compound & symmetry & case & method & calculated lowest direct QP bandgap (G0W0, before subtracting the exciton binding energy) [eV] \\
\hline
TaScMg₂O₆ & R3, no. 146 & gap: G0W0 & G0W0@r2SCAN & 7.12 \\
Na₂W₂O₇ (disodium ditungstate) & Cmc2₁, no. 36 & gap: G0W0 & G0W0@r2SCAN & 4.15 \\